Relaxed structures from a DFT study of Mn at the coincidence interface of Ru(0001) with N-terminated wurtzite AlN(000-1)

They can include metastable forms and reference structures, such as a clean host or a free molecule. Learned potentials proposed many of the starting structures, and made any amorphous part.

A slab (Al36MnN36Ru83, net moment 9 μB), relaxed in r2SCAN with the first 30 atoms held:
156
Lattice="8.1129 4.684 0 -8.1129 4.684 0 0 0 36.14" pbc="T T F"
N 0.907 1.561 13.848
N -1.787 3.129 13.848
N 3.621 3.129 13.848
N -4.502 4.696 13.848
N 0.906 4.696 13.848
N 6.315 4.696 13.848
N -1.798 6.245 13.848
N 3.611 6.245 13.848
N 0.917 7.813 13.848
Al -2.706 1.585 14.47
Al 2.703 1.585 14.47
Al -5.38 3.128 14.47
Al 0.029 3.128 14.47
Al -2.706 4.672 14.47
Al 2.702 4.672 14.47
Al -0.001 6.269 14.47
Al -2.675 7.812 14.47
Al -0.002 9.356 14.47
Ru -3.597 3.128 16.94
Ru 1.811 3.128 16.94
Ru -0.893 7.812 16.94
Ru 0.455 0.797 16.967
Ru -0.9 3.12 16.967
Ru 4.509 3.12 16.967
Ru -4.939 5.469 16.967
Ru -2.249 5.481 16.967
Ru 0.47 5.468 16.967
Ru 3.16 5.481 16.967
Ru 5.879 5.468 16.967
Ru 1.804 7.804 16.967
N 0.009 0.005 6.504
N -2.695 4.689 6.504
N 2.713 4.689 6.504
N -2.695 1.567 6.647
N 2.713 1.567 6.646
N -5.4 3.128 6.648
N 0.009 3.128 6.648
N 5.418 3.128 6.647
N 0.009 6.251 6.647
Al 0.875 1.504 6.974
Al -1.83 3.19 6.974
Al 3.579 3.19 6.974
Al -4.426 4.69 6.974
Al 0.982 4.69 6.974
Al 6.391 4.69 6.974
Al -1.83 6.188 6.974
Al 3.579 6.188 6.974
Al 0.874 7.874 6.974
N 0.917 1.579 8.922
N -1.786 3.116 8.922
N 3.622 3.116 8.922
N -4.512 4.69 8.922
N 0.896 4.69 8.922
N 6.305 4.69 8.922
N -1.787 6.263 8.922
N 3.622 6.263 8.922
N 0.918 7.8 8.922
Al 0.009 0.005 9.43
Al -2.696 4.689 9.43
Al 2.713 4.689 9.43
Al -2.696 1.567 9.467
Al 2.713 1.567 9.467
Al -5.399 3.128 9.467
Al 0.01 3.128 9.467
Al 5.418 3.128 9.467
Al 0.009 6.252 9.467
N 0.008 0.004 11.364
N -2.697 1.569 11.384
N 2.712 1.569 11.384
N -5.398 3.129 11.384
N 0.011 3.128 11.384
N 5.419 3.128 11.384
N -2.696 4.688 11.364
N 2.712 4.688 11.364
N 0.008 6.253 11.384
Al 0.908 1.562 11.928
Al -1.792 3.13 11.928
Al 3.617 3.131 11.928
Al -4.498 4.693 11.928
Al 0.911 4.692 11.928
Al 6.319 4.693 11.928
Al -1.797 6.246 11.928
Al 3.612 6.246 11.928
Al 0.912 7.814 11.928
Ru -0.892 1.567 19.046
Ru 1.835 1.573 19.038
Ru -4.957 3.887 19.044
Ru -2.26 3.928 19.044
Ru 0.454 3.886 19.039
Ru 3.148 3.927 19.038
Ru 5.861 3.888 19.044
Ru -3.596 6.251 19.046
Ru -0.87 6.256 19.043
Ru 1.812 6.251 19.046
Ru 4.54 6.256 19.043
Ru 0.445 8.611 19.044
Ru 0.465 0.796 21.159
Ru -3.597 3.128 21.161
Ru -0.901 3.128 21.158
Ru 1.812 3.128 21.176
Ru 4.505 3.128 21.158
Ru -4.946 5.463 21.158
Ru -2.24 5.479 21.162
Ru 0.464 5.461 21.158
Ru 3.168 5.477 21.158
Ru 5.872 5.463 21.162
Ru -0.892 7.812 21.161
Ru 1.802 7.812 21.162
Ru -0.892 1.566 23.317
Ru 1.813 1.567 23.308
Ru -4.95 3.906 23.305
Ru -2.248 3.909 23.305
Ru 0.458 3.907 23.307
Ru 3.161 3.91 23.307
Ru 5.868 3.907 23.305
Ru 1.81 6.249 23.318
Ru -3.599 6.251 23.318
Ru -0.892 6.252 23.306
Ru 4.517 6.252 23.306
Ru 0.457 8.593 23.305
Ru 0.459 0.784 25.442
Ru -3.597 3.129 25.442
Ru -0.892 3.129 25.442
Ru 4.516 3.129 25.442
Ru -4.951 5.471 25.441
Ru 0.458 5.47 25.442
Ru 3.163 5.468 25.442
Ru -0.893 7.813 25.442
Ru 1.811 3.128 25.457
Ru -2.248 5.469 25.453
Ru 5.869 5.472 25.452
Ru 1.812 7.81 25.453
Ru -0.881 1.574 27.582
Ru 1.814 1.583 27.565
Ru -4.946 3.905 27.577
Ru -2.248 3.911 27.577
Ru 0.474 3.902 27.565
Ru 3.152 3.903 27.565
Ru 5.876 3.911 27.577
Ru 1.813 6.241 27.582
Ru -3.605 6.258 27.582
Ru -0.894 6.256 27.577
Ru 4.522 6.256 27.577
Ru 0.459 8.589 27.577
Ru 0.45 0.755 29.625
Ru -3.596 3.13 29.625
Ru -0.925 3.136 29.625
Ru 4.551 3.135 29.625
Ru -4.937 5.442 29.625
Ru -2.247 5.475 29.624
Ru 0.441 5.495 29.625
Ru 3.188 5.498 29.625
Ru 5.875 5.474 29.624
Ru -0.891 7.813 29.625
Ru 1.813 7.808 29.624
Mn 1.814 3.13 29.847

A slab (Al36MnN36Ru83, net moment 8.7 μB), relaxed in r2SCAN with the first 30 atoms held:
156
Lattice="8.1129 4.684 0 -8.1129 4.684 0 0 0 36.14" pbc="T T F"
N 0.907 1.561 13.848
N -1.787 3.129 13.848
N 3.621 3.129 13.848
N -4.502 4.696 13.848
N 0.906 4.696 13.848
N 6.315 4.696 13.848
N -1.798 6.245 13.848
N 3.611 6.245 13.848
N 0.917 7.813 13.848
Al -2.706 1.585 14.47
Al 2.703 1.585 14.47
Al -5.38 3.128 14.47
Al 0.029 3.128 14.47
Al -2.706 4.672 14.47
Al 2.702 4.672 14.47
Al -0.001 6.269 14.47
Al -2.675 7.812 14.47
Al -0.002 9.356 14.47
Ru -3.597 3.128 16.94
Ru 1.811 3.128 16.94
Ru -0.893 7.812 16.94
Ru 0.455 0.797 16.967
Ru -0.9 3.12 16.967
Ru 4.509 3.12 16.967
Ru -4.939 5.469 16.967
Ru -2.249 5.481 16.967
Ru 0.47 5.468 16.967
Ru 3.16 5.481 16.967
Ru 5.879 5.468 16.967
Ru 1.804 7.804 16.967
Mn 1.807 3.103 5.2
N 2.669 1.654 6.417
N 0.101 3.139 6.413
N 2.666 4.622 6.41
N -2.691 4.7 6.523
N 0.01 0.016 6.565
N -2.688 1.571 6.612
N -5.4 3.136 6.609
N 5.42 3.14 6.638
N 0.007 6.264 6.689
Al -1.73 3.189 6.882
Al -4.482 4.779 6.878
Al 3.571 6.175 6.921
Al 0.878 1.52 7.042
Al 6.373 4.662 6.984
Al -1.844 6.242 6.977
Al 0.877 7.883 7.004
Al 3.648 3.134 7.055
Al 0.912 4.688 7.077
N -1.775 3.115 8.867
N -4.521 4.7 8.867
N 6.308 4.7 8.941
N 3.609 6.242 8.87
N -1.782 6.253 8.936
N 0.919 7.798 8.94
N 0.914 1.577 8.956
N 3.608 3.131 8.96
N 0.91 4.692 8.965
Al 0.005 0.009 9.442
Al -2.694 1.577 9.439
Al -5.389 3.133 9.44
Al -2.702 4.676 9.387
Al 2.709 1.564 9.471
Al 0.003 3.121 9.476
Al 5.423 3.132 9.454
Al 2.717 4.691 9.484
Al 0.006 6.255 9.489
N -2.7 4.683 11.346
N -2.702 1.575 11.368
N -5.391 3.128 11.367
N 0.006 3.13 11.391
N -8.105 4.685 11.377
N 2.715 4.695 11.391
N -5.398 6.249 11.389
N 0.008 6.254 11.398
N -2.692 7.812 11.383
Al 0.907 1.56 11.925
Al -1.798 3.133 11.924
Al 3.622 3.127 11.927
Al -4.494 4.69 11.923
Al 0.907 4.693 11.933
Al 6.316 4.694 11.918
Al -1.802 6.243 11.918
Al 3.616 6.254 11.933
Al 0.916 7.815 11.924
Ru -0.892 1.567 19.046
Ru 1.835 1.573 19.038
Ru -4.957 3.887 19.044
Ru -2.26 3.928 19.044
Ru 0.454 3.887 19.038
Ru 3.147 3.927 19.038
Ru 5.861 3.888 19.044
Ru -3.596 6.251 19.046
Ru -0.87 6.255 19.043
Ru 1.812 6.251 19.046
Ru 4.54 6.255 19.043
Ru 0.445 8.611 19.044
Ru 0.467 0.796 21.159
Ru -3.597 3.129 21.159
Ru -0.9 3.129 21.158
Ru 1.813 3.129 21.175
Ru 4.506 3.13 21.159
Ru -4.946 5.463 21.159
Ru -2.24 5.479 21.164
Ru 0.464 5.462 21.159
Ru 3.17 5.477 21.159
Ru 5.873 5.463 21.164
Ru -0.892 7.812 21.159
Ru 1.803 7.812 21.163
Ru -0.892 1.567 23.319
Ru 1.813 1.567 23.305
Ru -4.949 3.906 23.304
Ru -2.249 3.909 23.304
Ru 0.458 3.908 23.305
Ru 3.162 3.91 23.305
Ru 5.869 3.907 23.305
Ru 1.811 6.249 23.32
Ru -3.598 6.252 23.32
Ru -0.892 6.253 23.305
Ru 4.518 6.253 23.305
Ru 0.456 8.593 23.304
Ru 0.47 0.789 25.444
Ru -3.597 3.129 25.438
Ru -0.883 3.136 25.444
Ru 4.508 3.136 25.445
Ru -4.961 5.475 25.443
Ru 0.456 5.46 25.444
Ru 3.166 5.457 25.444
Ru 5.87 5.473 25.45
Ru -0.893 7.813 25.437
Ru 1.812 3.129 25.45
Ru -2.247 5.47 25.45
Ru 1.812 7.811 25.45
Ru -0.875 1.577 27.57
Ru 1.815 1.61 27.588
Ru -4.946 3.9 27.574
Ru -2.252 3.915 27.574
Ru 0.498 3.89 27.587
Ru 3.128 3.889 27.589
Ru 5.882 3.915 27.574
Ru 1.814 6.236 27.569
Ru -3.609 6.261 27.569
Ru -0.898 6.259 27.574
Ru 4.528 6.26 27.574
Ru 0.46 8.584 27.574
Ru 0.461 0.745 29.601
Ru -3.595 3.13 29.612
Ru -0.928 3.15 29.601
Ru 4.555 3.151 29.601
Ru -4.947 5.432 29.601
Ru -2.253 5.478 29.621
Ru 0.427 5.491 29.601
Ru 3.203 5.493 29.602
Ru 5.882 5.479 29.622
Ru -0.89 7.814 29.612
Ru 1.814 7.801 29.621

A slab (Al36MnN36Ru83, net moment 7.3 μB), relaxed in r2SCAN with the first 30 atoms held:
156
Lattice="8.1129 4.684 0 -8.1129 4.684 0 0 0 36.14" pbc="T T F"
N 0.907 1.561 13.848
N -1.787 3.129 13.848
N 3.621 3.129 13.848
N -4.502 4.696 13.848
N 0.906 4.696 13.848
N 6.315 4.696 13.848
N -1.798 6.245 13.848
N 3.611 6.245 13.848
N 0.917 7.813 13.848
Al -2.706 1.585 14.47
Al 2.703 1.585 14.47
Al -5.38 3.128 14.47
Al 0.029 3.128 14.47
Al -2.706 4.672 14.47
Al 2.702 4.672 14.47
Al -0.001 6.269 14.47
Al -2.675 7.812 14.47
Al -0.002 9.356 14.47
Ru -3.597 3.128 16.94
Ru 1.811 3.128 16.94
Ru -0.893 7.812 16.94
Ru 0.455 0.797 16.967
Ru -0.9 3.12 16.967
Ru 4.509 3.12 16.967
Ru -4.939 5.469 16.967
Ru -2.249 5.481 16.967
Ru 0.47 5.468 16.967
Ru 3.16 5.481 16.967
Ru 5.879 5.468 16.967
Ru 1.804 7.804 16.967
N 0.009 0.006 6.501
N -2.696 4.69 6.501
N 2.713 4.69 6.501
N -2.696 1.567 6.646
N 2.713 1.567 6.646
N -5.4 3.129 6.646
N 0.009 3.129 6.647
N 5.417 3.129 6.646
N 0.009 6.251 6.646
Al 0.874 1.504 6.973
Al -1.83 3.191 6.973
Al 3.579 3.191 6.973
Al -4.426 4.69 6.973
Al 0.982 4.69 6.973
Al 6.391 4.69 6.973
Al -1.831 6.189 6.973
Al 3.578 6.189 6.973
Al 0.874 7.875 6.973
N 0.917 1.579 8.921
N -1.787 3.116 8.921
N 3.622 3.117 8.921
N -4.513 4.69 8.92
N 0.896 4.69 8.921
N 6.305 4.69 8.921
N -1.787 6.263 8.921
N 3.621 6.263 8.921
N 0.918 7.801 8.921
Al 0.009 0.005 9.429
Al -2.696 4.689 9.43
Al 2.713 4.689 9.43
Al -2.696 1.568 9.466
Al 2.713 1.568 9.466
Al -5.399 3.129 9.466
Al 0.009 3.128 9.466
Al 5.418 3.129 9.466
Al 0.008 6.252 9.466
N 0.008 0.004 11.364
N -2.697 1.569 11.383
N 2.712 1.569 11.383
N -5.398 3.129 11.383
N 0.011 3.129 11.383
N 5.419 3.129 11.383
N -2.697 4.688 11.364
N 2.712 4.688 11.364
N 0.008 6.253 11.383
Al 0.907 1.563 11.928
Al -1.792 3.131 11.928
Al 3.617 3.131 11.928
Al -4.498 4.693 11.928
Al 0.911 4.693 11.928
Al 6.319 4.693 11.928
Al -1.797 6.246 11.928
Al 3.612 6.247 11.928
Al 0.912 7.815 11.928
Ru -0.892 1.567 19.049
Ru 1.835 1.572 19.041
Ru -4.956 3.887 19.044
Ru -2.26 3.928 19.041
Ru 0.452 3.887 19.041
Ru 3.149 3.927 19.043
Ru 5.861 3.887 19.041
Ru -3.596 6.251 19.047
Ru -0.869 6.256 19.043
Ru 1.812 6.251 19.047
Ru 4.54 6.256 19.041
Ru 0.444 8.612 19.041
Ru 0.466 0.794 21.163
Ru -3.595 3.128 21.167
Ru -0.902 3.13 21.162
Ru 1.811 3.128 21.167
Ru 4.506 3.13 21.16
Ru -4.946 5.462 21.16
Ru -2.238 5.478 21.16
Ru 0.462 5.462 21.16
Ru 3.17 5.478 21.16
Ru 5.871 5.462 21.162
Ru -0.892 7.814 21.167
Ru 1.802 7.814 21.16
Ru -0.893 1.566 23.322
Ru 1.814 1.566 23.307
Ru -4.951 3.908 23.308
Ru -2.247 3.912 23.306
Ru 0.458 3.909 23.306
Ru 3.163 3.91 23.308
Ru 5.865 3.906 23.306
Ru -3.598 6.25 23.304
Ru -0.892 6.251 23.309
Ru 1.811 6.25 23.305
Ru 4.515 6.251 23.307
Ru 0.459 8.593 23.306
Ru 0.455 0.788 25.436
Ru -3.596 3.129 25.447
Ru -0.891 3.123 25.436
Ru 1.811 3.128 25.447
Ru 4.517 3.129 25.447
Ru -4.95 5.47 25.447
Ru -2.244 5.47 25.447
Ru 0.458 5.472 25.447
Ru 3.163 5.468 25.447
Ru 5.872 5.474 25.435
Ru -0.892 7.814 25.447
Ru 1.814 7.813 25.447
Mn -0.89 1.569 27.598
Ru 1.815 1.575 27.581
Ru -4.949 3.912 27.582
Ru -2.248 3.908 27.581
Ru 0.468 3.907 27.581
Ru 3.168 3.912 27.582
Ru 5.876 3.908 27.58
Ru -0.89 6.25 27.582
Ru -3.595 6.253 27.584
Ru 1.814 6.253 27.583
Ru 4.519 6.259 27.58
Ru 0.456 8.592 27.581
Ru 0.456 0.792 29.62
Ru -3.599 3.132 29.619
Ru -0.891 3.122 29.62
Ru 1.819 3.133 29.619
Ru 4.522 3.136 29.628
Ru -4.952 5.472 29.628
Ru -2.238 5.466 29.628
Ru 0.46 5.466 29.628
Ru 3.174 5.473 29.628
Ru 5.88 5.476 29.619
Ru -0.89 7.809 29.619
Ru 1.81 7.821 29.628

A slab (Al36MnN36Ru84, net moment 1.2 μB), relaxed in r2SCAN with the first 30 atoms held:
157
Lattice="8.1129 4.684 0 -8.1129 4.684 0 0 0 36.14" pbc="T T F"
N 0.907 1.561 13.848
N -1.787 3.129 13.848
N 3.621 3.129 13.848
N -4.502 4.696 13.848
N 0.906 4.696 13.848
N 6.315 4.696 13.848
N -1.798 6.245 13.848
N 3.611 6.245 13.848
N 0.917 7.813 13.848
Al -2.706 1.585 14.47
Al 2.703 1.585 14.47
Al -5.38 3.128 14.47
Al 0.029 3.128 14.47
Al -2.706 4.672 14.47
Al 2.702 4.672 14.47
Al -0.001 6.269 14.47
Al -2.675 7.812 14.47
Al -0.002 9.356 14.47
Ru -3.597 3.128 16.94
Ru 1.811 3.128 16.94
Ru -0.893 7.812 16.94
Ru 0.455 0.797 16.967
Ru -0.9 3.12 16.967
Ru 4.509 3.12 16.967
Ru -4.939 5.469 16.967
Ru -2.249 5.481 16.967
Ru 0.47 5.468 16.967
Ru 3.16 5.481 16.967
Ru 5.879 5.468 16.967
Ru 1.804 7.804 16.967
Mn -0.896 1.59 5.209
N -0.039 0.074 6.41
N -2.601 1.557 6.415
N -0.037 3.041 6.417
N 2.718 4.679 6.528
N -5.392 3.125 6.615
N -2.694 4.68 6.567
N -5.398 6.24 6.629
N 0.008 6.243 6.611
N -2.697 7.8 6.686
Al 0.926 4.602 6.878
Al 3.678 6.192 6.882
Al 0.867 7.888 6.92
Al 3.564 3.134 6.976
Al -1.826 3.176 7.045
Al -4.447 4.72 6.984
Al -1.827 6.182 7.005
Al 0.947 1.562 7.054
Al 6.319 4.689 7.078
N 3.628 3.127 8.936
N -4.508 4.68 8.942
N 0.887 4.679 8.867
N -1.787 6.265 8.941
N 3.634 6.264 8.867
N 0.905 7.822 8.87
N 0.903 1.564 8.959
N -1.79 3.119 8.957
N 6.319 4.689 8.965
Al -5.397 3.12 9.438
Al -2.699 4.686 9.444
Al 2.707 4.702 9.386
Al 0.019 6.247 9.438
Al -2.702 1.575 9.477
Al 0.006 3.131 9.472
Al 5.415 3.126 9.489
Al -8.1 4.688 9.484
Al -5.395 6.249 9.454
N 2.708 4.694 11.345
N -2.702 1.568 11.391
N 2.713 1.57 11.383
N -5.403 3.122 11.367
N 0.013 3.133 11.389
N -8.102 4.682 11.391
N -2.696 4.691 11.377
N 0.014 6.254 11.366
N -2.693 7.812 11.398
Al 0.913 1.566 11.927
Al -1.792 3.133 11.925
Al 3.611 3.134 11.918
Al -4.501 4.691 11.918
Al 0.915 4.696 11.922
Al 6.316 4.692 11.934
Al -1.793 6.246 11.925
Al 3.606 6.244 11.924
Al 0.917 7.807 11.933
Ru -0.892 1.567 19.045
Ru 1.835 1.571 19.042
Ru -4.957 3.888 19.043
Ru -2.259 3.928 19.042
Ru 0.452 3.888 19.043
Ru 3.149 3.928 19.042
Ru 5.861 3.888 19.043
Ru -3.596 6.251 19.045
Ru -0.869 6.255 19.042
Ru 1.812 6.251 19.045
Ru 4.539 6.255 19.042
Ru 0.445 8.612 19.042
Ru 0.466 0.794 21.161
Ru -3.597 3.128 21.162
Ru -0.903 3.129 21.161
Ru 1.812 3.128 21.162
Ru 4.506 3.129 21.161
Ru -4.946 5.462 21.161
Ru -2.239 5.478 21.161
Ru 0.463 5.462 21.161
Ru 3.17 5.478 21.161
Ru 5.871 5.462 21.161
Ru -0.893 7.812 21.162
Ru 1.802 7.813 21.161
Ru -0.893 1.566 23.307
Ru 1.813 1.567 23.308
Ru -4.951 3.907 23.307
Ru -2.247 3.91 23.308
Ru 0.458 3.907 23.307
Ru 3.162 3.91 23.308
Ru 5.867 3.907 23.307
Ru -3.598 6.25 23.307
Ru -0.892 6.251 23.308
Ru 1.811 6.25 23.307
Ru 4.517 6.251 23.308
Ru 0.458 8.594 23.308
Ru 0.459 0.785 25.447
Ru -3.597 3.129 25.447
Ru -0.891 3.128 25.447
Ru 1.811 3.129 25.447
Ru 4.517 3.128 25.447
Ru -4.95 5.471 25.447
Ru -2.246 5.469 25.447
Ru 0.459 5.471 25.447
Ru 3.163 5.469 25.447
Ru 5.867 5.471 25.447
Ru -0.893 7.813 25.447
Ru 1.813 7.812 25.447
Ru -0.89 1.569 27.58
Ru 1.814 1.568 27.581
Ru -4.947 3.91 27.581
Ru -2.243 3.911 27.581
Ru 0.462 3.91 27.581
Ru 3.166 3.911 27.581
Ru 5.871 3.91 27.581
Ru -3.595 6.253 27.58
Ru -0.89 6.252 27.581
Ru 1.814 6.253 27.58
Ru 4.518 6.252 27.581
Ru 0.462 8.595 27.581
Ru 0.463 0.788 29.626
Ru -3.595 3.13 29.626
Ru -0.891 3.13 29.626
Ru 1.814 3.13 29.626
Ru 4.518 3.13 29.626
Ru -4.946 5.471 29.626
Ru -2.241 5.472 29.626
Ru 0.462 5.471 29.626
Ru 3.167 5.472 29.626
Ru 5.871 5.471 29.626
Ru -0.89 7.814 29.626
Ru 1.814 7.814 29.626

A slab (Al36MnN36Ru83, net moment 1.2 μB), relaxed in r2SCAN with the first 30 atoms held:
156
Lattice="8.1129 4.684 0 -8.1129 4.684 0 0 0 36.14" pbc="T T F"
N 0.907 1.561 13.848
N -1.787 3.129 13.848
N 3.621 3.129 13.848
N -4.502 4.696 13.848
N 0.906 4.696 13.848
N 6.315 4.696 13.848
N -1.798 6.245 13.848
N 3.611 6.245 13.848
N 0.917 7.813 13.848
Al -2.706 1.585 14.47
Al 2.703 1.585 14.47
Al -5.38 3.128 14.47
Al 0.029 3.128 14.47
Al -2.706 4.672 14.47
Al 2.702 4.672 14.47
Al -0.001 6.269 14.47
Al -2.675 7.812 14.47
Al -0.002 9.356 14.47
Ru -3.597 3.128 16.94
Ru 1.811 3.128 16.94
Ru -0.893 7.812 16.94
Ru 0.455 0.797 16.967
Ru -0.9 3.12 16.967
Ru 4.509 3.12 16.967
Ru -4.939 5.469 16.967
Ru -2.249 5.481 16.967
Ru 0.47 5.468 16.967
Ru 3.16 5.481 16.967
Ru 5.879 5.468 16.967
Ru 1.804 7.804 16.967
Mn 1.811 3.106 5.209
N 2.668 1.655 6.417
N 0.104 3.139 6.414
N 2.666 4.621 6.412
N -2.69 4.701 6.527
N 0.01 0.016 6.566
N -2.688 1.571 6.614
N -5.4 3.137 6.611
N 5.42 3.14 6.63
N 0.007 6.264 6.686
Al -1.73 3.188 6.882
Al -4.482 4.777 6.878
Al 3.572 6.177 6.921
Al 0.878 1.52 7.044
Al 6.37 4.66 6.983
Al -1.844 6.245 6.976
Al 0.878 7.882 7.005
Al 3.652 3.134 7.055
Al 0.91 4.691 7.078
N -1.774 3.115 8.867
N -4.521 4.701 8.867
N 6.309 4.7 8.941
N 3.609 6.242 8.87
N -1.781 6.253 8.936
N 0.918 7.798 8.941
N 0.914 1.576 8.957
N 3.608 3.131 8.96
N 0.91 4.692 8.965
Al 0.005 0.008 9.444
Al -2.694 1.577 9.438
Al -5.389 3.133 9.438
Al -2.701 4.677 9.386
Al 2.709 1.565 9.472
Al 0.004 3.121 9.477
Al 5.423 3.132 9.454
Al 2.717 4.691 9.484
Al 0.005 6.255 9.489
N -2.7 4.683 11.345
N -2.702 1.575 11.367
N -5.391 3.128 11.366
N 0.006 3.13 11.391
N -8.105 4.685 11.377
N 2.715 4.695 11.392
N -5.398 6.249 11.389
N 0.008 6.254 11.398
N -2.692 7.812 11.383
Al 0.907 1.56 11.925
Al -1.798 3.133 11.924
Al 3.622 3.127 11.927
Al -4.494 4.69 11.923
Al 0.907 4.693 11.934
Al 6.316 4.694 11.918
Al -1.802 6.243 11.918
Al 3.616 6.254 11.933
Al 0.917 7.815 11.925
Ru -0.892 1.567 19.046
Ru 1.835 1.573 19.038
Ru -4.957 3.887 19.044
Ru -2.26 3.928 19.044
Ru 0.454 3.887 19.039
Ru 3.147 3.927 19.038
Ru 5.861 3.888 19.044
Ru -3.596 6.251 19.046
Ru -0.87 6.255 19.043
Ru 1.812 6.251 19.046
Ru 4.54 6.255 19.043
Ru 0.445 8.611 19.044
Ru 0.467 0.796 21.159
Ru -3.597 3.129 21.159
Ru -0.9 3.129 21.158
Ru 1.813 3.129 21.175
Ru 4.506 3.13 21.159
Ru -4.946 5.463 21.159
Ru -2.24 5.479 21.164
Ru 0.464 5.462 21.159
Ru 3.169 5.477 21.159
Ru 5.873 5.463 21.164
Ru -0.892 7.812 21.159
Ru 1.803 7.812 21.163
Ru -0.892 1.567 23.319
Ru 1.813 1.567 23.305
Ru -4.949 3.906 23.304
Ru -2.249 3.909 23.304
Ru 0.457 3.908 23.305
Ru 3.162 3.91 23.305
Ru 5.869 3.907 23.305
Ru 1.811 6.249 23.32
Ru -3.598 6.252 23.32
Ru -0.892 6.253 23.305
Ru 4.518 6.253 23.305
Ru 0.456 8.593 23.304
Ru 0.47 0.789 25.444
Ru -3.597 3.129 25.438
Ru -0.883 3.136 25.444
Ru 4.508 3.136 25.445
Ru -4.961 5.475 25.443
Ru 0.456 5.46 25.444
Ru 3.166 5.457 25.444
Ru 5.87 5.473 25.45
Ru -0.893 7.813 25.437
Ru 1.812 3.129 25.45
Ru -2.247 5.47 25.45
Ru 1.812 7.811 25.45
Ru -0.875 1.577 27.57
Ru 1.814 1.61 27.588
Ru -4.946 3.9 27.574
Ru -2.252 3.915 27.574
Ru 0.498 3.89 27.587
Ru 3.128 3.889 27.589
Ru 5.882 3.915 27.574
Ru 1.814 6.236 27.569
Ru -3.609 6.261 27.57
Ru -0.898 6.259 27.574
Ru 4.528 6.26 27.574
Ru 0.46 8.584 27.574
Ru 0.461 0.745 29.601
Ru -3.595 3.13 29.612
Ru -0.928 3.15 29.601
Ru 4.555 3.151 29.601
Ru -4.947 5.432 29.601
Ru -2.253 5.479 29.621
Ru 0.427 5.491 29.601
Ru 3.203 5.493 29.602
Ru 5.882 5.479 29.622
Ru -0.89 7.814 29.612
Ru 1.814 7.801 29.621
